Relaxed structures from a DFT study of Sn on Ga's site at the As core of the 30° Shockley partial in GaAs (F-43m)

They can include metastable forms and reference structures, such as a clean host or a free molecule. Learned potentials proposed many of the starting structures, and made any amorphous part.

The defect in the dipole's cell (As288Ga287Sn, charge -1), relaxed in r2SCAN:
576
Lattice="21.4436 -19.6645 0.9696 20.3312 19.6645 -0.8532 0 0 16.0337" pbc="T T T"
As 12.495 9.4 -0.374
Ga 28.725 10.231 -0.271
As 17.189 6.12 -0.2
As 24.153 6.122 -0.153
Ga 19.509 6.933 -0.159
Ga 26.459 6.938 -0.2
As 19.488 9.389 -0.165
As 26.428 9.388 -0.198
Ga 14.829 10.212 -0.241
Ga 21.804 10.204 -0.152
As 14.856 12.673 -0.208
Ga 24.219 3.67 -0.104
As 21.806 12.659 -0.11
Ga 17.188 13.486 -0.128
Ga 24.116 13.479 -0.129
As 17.251 15.942 -0.038
As 24.137 15.932 -0.042
Ga 19.581 16.777 -0.004
Ga 26.863 -2.858 0.227
Ga 12.959 -2.881 0.268
As 31.645 -3.585 0.39
Ga 10.727 -6.281 0.503
Ga 31.626 -6.067 0.488
As 10.74 -3.88 0.546
As 8.391 -7.004 0.622
Ga 6.099 -2.884 0.768
Ga 34.001 -2.807 0.862
As 6.092 -0.418 0.983
Ga 3.867 0.44 1.025
As 41.217 -0.424 1.117
Ga 38.93 0.41 1.17
As 4.209 2.884 1.218
As 34.164 -0.366 1.285
Ga 6.579 3.676 1.274
As 6.636 6.138 1.368
Ga 34.49 3.749 1.511
As 34.529 6.19 1.542
Ga 8.984 6.922 1.534
As 11.396 2.773 1.641
Ga 11.329 10.25 1.604
As 32.191 2.997 1.678
As 13.679 6.111 1.699
Ga 29.911 6.998 1.68
As 29.894 9.435 1.707
Ga 13.713 3.646 1.761
Ga 27.681 3.679 1.849
As 27.624 6.135 1.795
Ga 16.007 6.931 1.789
As 15.997 9.391 1.776
As 22.958 9.382 1.848
Ga 18.322 10.206 1.836
Ga 25.268 10.195 1.816
As 18.424 2.849 1.885
As 25.385 2.855 1.904
Ga 20.737 3.663 1.905
As 20.676 6.116 1.853
Ga 22.989 6.93 1.851
As 25.256 12.642 1.856
As 18.337 12.663 1.879
Ga 20.657 13.483 1.904
As 16.233 -0.422 2.037
As 23.226 -0.422 2.031
As 30.048 -0.407 1.95
Ga 11.693 0.332 1.99
Ga 18.539 0.398 2.024
Ga 25.524 0.403 1.999
As 20.702 15.939 1.995
Ga 23.016 16.774 1.986
As 9.472 -0.671 2.132
As 18.728 -16.791 2.215
Ga 21.04 -15.959 2.183
Ga 21.105 -6.14 2.247
As 21.047 -3.688 2.173
Ga 16.395 -2.869 2.194
Ga 23.358 -2.873 2.178
As 21.109 -13.504 2.254
Ga 16.501 -12.669 2.315
Ga 23.43 -12.686 2.262
As 16.506 -10.221 2.334
As 23.454 -10.229 2.285
Ga 18.815 -9.406 2.288
Ga 25.779 -9.416 2.326
As 18.794 -6.955 2.264
As 25.772 -6.959 2.296
Ga 14.155 -6.154 2.344
As 14.106 -3.704 2.279
As 28.056 -3.679 2.274
Ga 30.375 -2.82 2.315
Ga 28.096 -6.135 2.368
Ga 32.172 0.657 2.378
As 30.45 -10.262 2.47
Ga 11.881 -9.443 2.479
As 11.866 -7.007 2.515
As 32.794 -6.937 2.528
Ga 9.551 -3.056 2.534
Ga 7.226 -6.211 2.646
As 7.234 -3.777 2.716
Ga 35.136 -6.152 2.755
As 35.19 -3.693 2.845
Ga 37.546 -2.891 2.945
Ga 7.418 0.403 2.923
As 2.791 -0.425 3.027
Ga 0.52 0.42 3.065
As 37.788 -0.437 3.158
Ga 35.507 0.366 3.251
As 7.767 2.831 3.286
As 35.615 2.856 3.466
Ga 10.155 3.568 3.575
As 10.158 6.061 3.572
Ga 33.383 6.989 3.569
As 12.493 9.399 3.636
Ga 31.086 3.849 3.693
As 31.053 6.263 3.687
Ga 12.487 6.92 3.678
Ga 28.739 10.22 3.735
As 14.919 2.838 3.81
As 28.844 2.862 3.841
As 17.186 6.118 3.81
Ga 26.465 6.946 3.805
As 19.488 9.388 3.842
As 26.433 9.395 3.809
Ga 14.825 10.214 3.768
As 14.846 12.678 3.804
As 21.917 2.85 3.917
Ga 17.242 3.662 3.87
Ga 24.219 3.668 3.901
As 24.16 6.122 3.852
Ga 19.508 6.932 3.85
Ga 21.805 10.205 3.856
As 21.813 12.662 3.897
Ga 17.178 13.485 3.886
Ga 24.127 13.482 3.877
As 19.758 -0.421 4.019
As 26.636 -0.422 4.043
Ga 15.057 0.389 4.04
Ga 22.054 0.399 4.016
Ga 28.919 0.381 3.974
As 17.23 15.941 3.984
As 24.168 15.94 3.959
Ga 19.557 16.773 4.013
As 12.743 -0.452 4.115
As 22.176 -16.783 4.184
Ga 17.577 -15.965 4.237
Ga 24.507 -15.951 4.196
As 17.579 -3.693 4.192
As 24.536 -3.694 4.205
Ga 19.878 -2.871 4.164
Ga 26.852 -2.866 4.241
As 17.642 -13.507 4.301
As 24.583 -13.496 4.273
Ga 19.952 -12.686 4.266
Ga 26.918 -12.688 4.331
As 19.97 -10.23 4.288
As 26.952 -10.225 4.346
Ga 22.286 -9.413 4.284
As 15.332 -6.967 4.331
As 22.272 -6.959 4.259
Ga 17.634 -6.143 4.268
Ga 24.591 -6.147 4.284
Ga 12.946 -2.896 4.287
Ga 15.353 -9.413 4.351
Ga 29.288 -9.409 4.447
As 29.3 -6.934 4.398
As 31.661 -3.583 4.395
As 13.054 -10.243 4.451
Ga 10.691 -6.179 4.529
Ga 31.631 -6.067 4.492
As 8.389 -7.002 4.629
As 10.664 -3.723 4.578
Ga 6.156 -2.913 4.764
Ga 34.04 -2.845 4.855
As 6.321 -0.447 4.936
Ga 32.256 0.652 4.861
Ga 4.029 0.418 5.001
As 41.136 -0.427 5.161
Ga 38.854 0.414 5.221
As 4.234 2.877 5.219
As 34.377 -0.431 5.28
Ga 6.587 3.683 5.279
As 6.642 6.143 5.371
Ga 34.511 3.754 5.492
Ga 8.988 6.925 5.539
As 32.228 2.976 5.643
As 34.537 6.193 5.554
Ga 11.328 10.253 5.612
As 11.378 2.779 5.676
As 13.675 6.106 5.713
Ga 29.906 7.006 5.719
As 29.895 9.44 5.73
Ga 13.72 3.638 5.781
Ga 27.673 3.684 5.827
As 27.62 6.139 5.803
Ga 16.007 6.929 5.799
As 15.998 9.39 5.782
Ga 18.325 10.204 5.844
Ga 25.273 10.198 5.825
As 30.244 -0.35 5.945
As 18.442 2.854 5.89
As 25.379 2.855 5.911
Ga 20.752 3.669 5.911
As 20.684 6.121 5.86
Ga 22.996 6.934 5.856
As 22.963 9.386 5.855
As 25.262 12.646 5.868
As 18.342 12.661 5.883
Ga 20.662 13.484 5.909
As 16.323 -0.428 6.009
As 23.206 -0.425 6.043
Ga 18.608 0.404 6.005
Ga 25.492 0.402 6.03
As 20.713 15.94 5.993
Ga 23.029 16.778 5.982
As 18.711 -16.787 6.23
Ga 21.027 -15.956 6.198
As 21.047 -3.691 6.182
Ga 16.421 -2.879 6.19
Ga 23.356 -2.875 6.187
Ga 11.618 0.364 6.176
As 21.101 -13.5 6.266
Ga 16.507 -12.67 6.321
Ga 23.422 -12.677 6.275
As 16.51 -10.223 6.346
As 23.452 -10.221 6.295
Ga 18.817 -9.408 6.298
Ga 25.779 -9.407 6.337
As 18.796 -6.957 6.274
As 25.778 -6.948 6.305
Ga 14.174 -6.17 6.342
Ga 21.105 -6.142 6.256
As 14.134 -3.722 6.269
As 28.077 -3.657 6.278
Ga 30.402 -2.783 6.313
Ga 28.106 -6.119 6.372
As 30.451 -10.261 6.476
Ga 11.887 -9.456 6.464
As 11.882 -7.023 6.474
As 32.79 -6.934 6.538
Ga 7.235 -6.215 6.659
Ga 9.531 -3.015 6.669
Ga 35.13 -6.149 6.774
As 7.229 -3.776 6.752
As 35.173 -3.69 6.881
Ga 37.523 -2.879 6.967
As 2.841 -0.42 6.975
Ga 0.561 0.421 7.029
Ga 7.343 0.427 7.01
As 37.697 -0.42 7.218
As 9.523 -0.614 7.253
Ga 35.405 0.445 7.343
As 7.757 2.853 7.3
As 35.598 2.902 7.489
Ga 10.158 3.596 7.607
As 10.156 6.081 7.583
Ga 33.376 6.993 7.581
As 12.496 9.407 7.643
Ga 31.086 3.731 7.68
As 31.072 6.182 7.687
Ga 12.49 6.931 7.688
Ga 28.731 10.23 7.746
As 14.957 2.85 7.817
As 28.815 2.886 7.84
As 17.201 6.132 7.818
Ga 26.463 6.941 7.816
As 26.433 9.392 7.818
Ga 14.831 10.214 7.775
As 14.856 12.675 7.809
Ga 29.001 0.442 7.909
As 21.924 2.853 7.928
Ga 17.269 3.679 7.875
Ga 24.225 3.674 7.911
As 24.158 6.126 7.863
Ga 19.521 6.942 7.857
As 19.494 9.395 7.851
Ga 21.811 10.209 7.864
As 21.812 12.664 7.906
Ga 17.188 13.487 7.889
Ga 24.124 13.481 7.887
As 12.989 -0.468 8.04
As 19.772 -0.42 8.028
As 26.702 -0.408 8.023
Ga 15.233 0.409 8.011
Ga 22.058 0.4 8.031
As 17.249 15.942 7.979
As 24.146 15.935 7.969
Ga 19.579 16.776 8.015
As 22.185 -16.783 8.185
Ga 24.516 -15.953 8.196
As 17.58 -3.695 8.204
As 24.545 -3.684 8.212
Ga 19.881 -2.871 8.173
Ga 26.863 -2.857 8.243
Ga 17.577 -15.958 8.255
As 17.64 -13.502 8.316
As 24.586 -13.498 8.274
Ga 19.951 -12.682 8.279
Ga 26.92 -12.691 8.337
As 19.973 -10.227 8.3
Ga 22.288 -9.408 8.296
As 15.329 -6.974 8.343
As 22.276 -6.954 8.269
Ga 17.632 -6.146 8.278
Ga 24.595 -6.139 8.292
Ga 13 -2.926 8.285
As 26.952 -10.226 8.353
Ga 15.347 -9.42 8.36
As 29.295 -6.93 8.406
As 31.643 -3.583 8.407
As 13.036 -10.225 8.469
Ga 29.284 -9.403 8.45
Ga 10.742 -6.296 8.515
Ga 31.624 -6.065 8.503
As 10.766 -3.887 8.542
As 8.402 -7.002 8.638
Ga 6.113 -2.898 8.777
Ga 33.999 -2.806 8.88
As 6.159 -0.426 8.955
Ga 3.915 0.44 9.025
As 41.208 -0.425 9.146
Ga 38.924 0.412 9.194
As 4.222 2.887 9.232
As 34.159 -0.365 9.304
Ga 6.588 3.686 9.298
As 6.639 6.147 9.384
Ga 34.489 3.748 9.531
Ga 8.981 6.95 9.543
As 34.53 6.189 9.565
Ga 11.331 10.259 9.62
As 11.44 2.815 9.665
As 32.19 2.997 9.697
As 13.698 6.135 9.716
Ga 29.913 7.004 9.698
As 29.897 9.443 9.728
As 9.627 -0.6 9.807
Ga 13.756 3.677 9.782
As 27.627 6.139 9.812
Ga 16.025 6.949 9.807
As 16.006 9.405 9.793
Ga 25.281 10.211 9.833
As 18.452 2.86 9.901
As 25.386 2.858 9.921
Ga 20.758 3.677 9.92
Ga 27.682 3.683 9.867
As 20.691 6.13 9.87
Ga 23.001 6.943 9.868
As 22.971 9.396 9.864
Ga 18.331 10.216 9.853
As 18.344 12.671 9.895
As 25.276 12.662 9.872
Ga 20.665 13.489 9.921
As 16.377 -0.422 10.029
As 23.227 -0.418 10.049
As 30.043 -0.406 9.969
Ga 11.845 0.392 9.98
Ga 18.646 0.41 10.024
Ga 25.525 0.405 10.017
As 20.713 15.944 10.009
Ga 23.03 16.778 10
As 18.726 -16.789 10.234
Ga 21.038 -15.957 10.203
As 21.052 -3.685 10.192
Ga 16.429 -2.875 10.207
Ga 23.362 -2.869 10.195
As 21.107 -13.502 10.273
Ga 16.501 -12.669 10.335
Ga 23.428 -12.684 10.283
As 23.452 -10.227 10.304
Ga 18.816 -9.407 10.307
Ga 25.777 -9.412 10.346
As 18.797 -6.955 10.284
As 25.77 -6.956 10.315
Ga 21.107 -6.138 10.265
As 14.141 -3.725 10.294
As 28.053 -3.677 10.292
Ga 30.373 -2.819 10.332
As 16.508 -10.221 10.356
Ga 14.173 -6.169 10.355
Ga 28.095 -6.133 10.385
Ga 32.168 0.657 10.397
As 30.449 -10.243 10.48
Ga 11.881 -9.425 10.503
As 11.87 -6.981 10.544
As 32.795 -6.93 10.543
Ga 9.582 -2.979 10.485
Ga 7.25 -6.186 10.66
As 7.271 -3.743 10.724
Ga 35.137 -6.148 10.771
Ga 7.538 0.418 10.835
As 35.191 -3.691 10.862
Ga 37.546 -2.89 10.963
As 2.833 -0.423 11.028
Ga 0.549 0.42 11.074
As 37.783 -0.437 11.179
Ga 35.503 0.366 11.271
As 7.809 2.845 11.289
As 35.615 2.855 11.485
Ga 10.182 3.643 11.583
As 10.163 6.114 11.569
Ga 33.381 6.997 11.588
Ga 31.085 3.851 11.711
As 31.053 6.266 11.705
Ga 12.501 6.941 11.693
As 12.5 9.415 11.652
As 14.962 2.867 11.823
As 17.205 6.14 11.827
Ga 26.471 6.958 11.822
As 26.443 9.411 11.827
Ga 14.832 10.225 11.785
Ga 28.748 10.246 11.752
As 14.851 12.687 11.82
As 21.923 2.856 11.939
As 28.843 2.864 11.859
Ga 17.273 3.688 11.884
Ga 24.224 3.675 11.92
As 24.166 6.13 11.871
Ga 19.523 6.948 11.866
As 19.498 9.401 11.859
Ga 21.815 10.217 11.872
As 21.824 12.672 11.913
Ga 17.183 13.49 11.902
Ga 24.138 13.494 11.894
As 13.006 -0.433 11.965
Ga 15.242 0.429 12
Ga 22.067 0.404 12.045
Ga 28.914 0.383 11.994
As 17.237 15.945 11.999
As 24.187 15.952 11.972
Ga 19.566 16.775 12.028
As 19.776 -0.414 12.058
As 26.63 -0.42 12.066
As 22.184 -16.782 12.199
Ga 24.515 -15.955 12.213
As 17.587 -3.691 12.217
As 24.535 -3.691 12.226
Ga 19.886 -2.866 12.184
Ga 17.577 -15.964 12.256
As 17.642 -13.506 12.322
As 24.587 -13.499 12.288
Ga 19.952 -12.684 12.286
As 19.97 -10.228 12.309
Ga 22.285 -9.41 12.304
As 22.27 -6.956 12.28
Ga 17.636 -6.142 12.288
Ga 24.59 -6.144 12.304
Ga 12.973 -2.869 12.273
Ga 26.851 -2.865 12.261
Ga 26.922 -12.687 12.35
As 26.954 -10.224 12.363
Ga 15.354 -9.409 12.372
As 15.334 -6.963 12.356
As 29.3 -6.931 12.416
As 31.66 -3.582 12.412
As 13.053 -10.232 12.471
Ga 29.288 -9.405 12.465
Ga 10.69 -6.078 12.541
Ga 31.631 -6.065 12.51
As 8.405 -6.968 12.649
As 10.645 -3.589 12.6
Ga 6.177 -2.891 12.775
Ga 34.04 -2.845 12.873
As 6.428 -0.433 12.904
Ga 32.253 0.652 12.88
Ga 4.104 0.412 12.989
As 41.151 -0.425 13.165
Ga 38.865 0.414 13.232
As 4.25 2.873 13.23
As 34.374 -0.431 13.299
Ga 6.602 3.669 13.295
As 6.652 6.134 13.382
Ga 34.51 3.755 13.508
As 11.395 2.879 13.641
As 34.537 6.194 13.569
Ga 8.992 6.929 13.558
Ga 11.331 10.256 13.631
Sn 11.127 0.216 13.725
As 32.228 2.977 13.659
As 13.689 6.121 13.724
Ga 29.906 7.014 13.735
As 29.894 9.45 13.746
Ga 13.745 3.653 13.796
Ga 27.673 3.687 13.845
As 27.621 6.143 13.82
Ga 16.014 6.944 13.814
As 16.004 9.401 13.799
Ga 25.273 10.203 13.843
As 18.441 2.858 13.913
As 25.378 2.858 13.931
Ga 20.75 3.671 13.932
As 20.685 6.124 13.878
Ga 22.996 6.937 13.874
As 22.964 9.389 13.873
Ga 18.33 10.212 13.861
As 18.347 12.667 13.9
As 25.262 12.652 13.887
Ga 20.667 13.489 13.925
As 30.242 -0.35 13.963
Ga 18.601 0.407 14.044
As 20.721 15.944 14.008
Ga 23.04 16.783 13.997
As 16.317 -0.419 14.053
As 23.199 -0.422 14.078
Ga 25.486 0.404 14.056
As 18.715 -16.788 14.245
Ga 21.033 -15.957 14.213
As 21.044 -3.687 14.207
Ga 16.41 -2.871 14.203
Ga 23.354 -2.872 14.209
As 21.105 -13.501 14.282
Ga 16.507 -12.665 14.34
Ga 23.426 -12.678 14.29
As 23.454 -10.222 14.311
Ga 18.816 -9.404 14.318
As 18.792 -6.952 14.297
As 25.779 -6.949 14.323
Ga 21.103 -6.139 14.277
As 14.117 -3.698 14.288
As 28.078 -3.659 14.297
Ga 30.403 -2.783 14.331
As 16.508 -10.217 14.367
Ga 25.781 -9.408 14.355
Ga 14.165 -6.146 14.359
Ga 28.107 -6.12 14.392
As 30.453 -10.257 14.494
Ga 11.879 -9.425 14.474
As 11.867 -6.983 14.482
As 32.792 -6.932 14.556
Ga 7.233 -6.197 14.678
Ga 35.132 -6.148 14.791
As 7.22 -3.762 14.773
Ga 9.49 -2.906 14.759
As 35.176 -3.689 14.897
Ga 37.527 -2.879 14.982
As 2.872 -0.415 14.966
Ga 0.583 0.417 15.028
Ga 7.325 0.379 15.08
As 37.703 -0.419 15.229
As 7.741 2.823 15.315
Ga 35.41 0.444 15.357
As 35.6 2.902 15.503
Ga 10.138 3.572 15.606
As 10.152 6.065 15.598
Ga 33.374 6.998 15.591
As 9.439 -0.593 15.662
Ga 31.087 3.732 15.696
As 31.072 6.184 15.701
Ga 12.485 6.922 15.701
As 14.927 2.825 15.836
Ga 29.002 0.442 15.927
As 21.915 2.85 15.95
As 28.815 2.887 15.856
Ga 17.24 3.663 15.892
As 12.788 -0.458 15.968
As 26.704 -0.409 16.041
Ga 15.074 0.362 16.012
As 19.733 -0.418 16.078
Ga 22.031 0.398 16.065
As 22.191 -16.785 16.198
Ga 24.522 -15.958 16.209
As 17.561 -3.685 16.227
As 24.545 -3.685 16.23
Ga 19.865 -2.87 16.195
Ga 17.579 -15.959 16.27
As 17.641 -13.502 16.331
As 24.591 -13.501 16.287
Ga 19.953 -12.683 16.295
Ga 26.928 -12.699 16.349
As 19.973 -10.227 16.316
Ga 22.289 -9.409 16.312
As 22.276 -6.955 16.286
Ga 17.622 -6.136 16.298
Ga 24.596 -6.14 16.31
As 26.955 -10.233 16.368
Ga 15.341 -9.407 16.378
As 15.316 -6.957 16.363
As 29.297 -6.936 16.425
As 13.032 -10.218 16.473
Ga 29.288 -9.411 16.472
